First-principles data

When a (101)-oriented ErZrNi surface (space group Pnma, No. 62) (NM calculation) is calculated with r2SCAN+rVV10, the work function is 3.20 eV. When a (021)-oriented Nb₃W₂Si₃C surface (space group C2/m, No. 12) is calculated with r2SCAN+rVV10, the work function is 4.19 eV. We ran DFT-r2SCAN on the (105) surface of SmCoGe2 (space group Immm) (no spin) and found that its work function is 3.89 eV. We ran DFT-r2SCAN on the (10-13) surface of SrCu2Si (space group P63/mmc) and found that its work function is 3.28 eV. When a (510)-oriented Zr₃P surface (space group P4₂/n, No. 86) is calculated with DFT-r2SCAN, the work function is 3.40 eV. We ran DFT-r2SCAN on the (111) surface of SnTe3 (space group P4/nmm) and found that its work function is 4.77 eV. When a (111)-oriented BaCa₂Ru₂O₇ surface (space group P4₂/mnm, No. 136) is calculated with r2SCAN+rVV10, the work function is 2.88 eV. We ran DFT-r2SCAN on a (112)-oriented TaPt₅Al surface (space group P4/mmm, No. 123) and found that its work function is 5.28 eV. We ran DFT-r2SCAN on a (100)-oriented La₄Mg₇Ge₆ surface (space group C2/m, No. 12) (alternative termination) and found that its work function is 2.31 eV. We ran DFT-r2SCAN on the (111) surface of TiTa3Si2 (space group Cmmm) and found that its work function is 3.83 eV. We ran DFT-r2SCAN on the (112) surface of TaMo7Ge4Si12 (space group P4/mmm) and found that its work function is 4.38 eV. When a (031)-oriented Eu₃GaO surface (space group Imma, No. 74) is calculated with DFT-r2SCAN, the work function is 2.88 eV. When the (041) surface of KCuAu4 (space group Cmmm) is calculated with DFT-r2SCAN, the work function is 3.75 eV. We ran DFT-r2SCAN on a (10-11)-oriented hafnium mononitride surface (space group P6₃/mmc, No. 194) and found that its work function is 3.15 eV. Measurements on HfN (Fm-3m) find a work function of 3.7 eV. We ran DFT-r2SCAN on the (0001) surface of FeCo2Pt6 (space group P-31m) and found that its work function is 4.99 eV. When a (331)-oriented LiCuAl₂ surface (space group Fm-3m, No. 225) is calculated with DFT-r2SCAN, the work function is 3.49 eV. We ran DFT-r2SCAN on a (10-17)-oriented La₂Ni₂Se surface (space group R-3m, No. 166) and found that its work function is 2.97 eV. When a (111)-oriented Mn₃ZnB₄ surface (space group Pmmm, No. 47) is calculated with DFT-PBEsol, the work function is 5.07 eV. When a (0001)-oriented Hf₄Sn₂C₃ surface (space group P-3m1, No. 164) is calculated with DFT-r2SCAN, the work function is 5.17 eV. When a (130)-oriented LiThCu₄ surface (space group Cmmm, No. 65) is calculated with DFT-r2SCAN, the work function is 3.18 eV. We ran DFT-r2SCAN on a (22-1)-oriented ThOs₂P₂ surface (space group C2/c, No. 15) and found that its work function is 4.20 eV. We ran r2SCAN+rVV10 on a (10-10)-oriented NiAs-type rhodium monotelluride surface and found that its work function is 4.79 eV. When a (10-10)-oriented BiTe₂ surface (space group P-3m1, No. 164) is calculated with r2SCAN+rVV10, the work function is 4.32 eV. When a (01-1)-oriented Mn₄Rh₆O₁₉ surface (space group P-1, No. 2) is calculated with DFT-r2SCAN, the work function is 5.94 eV.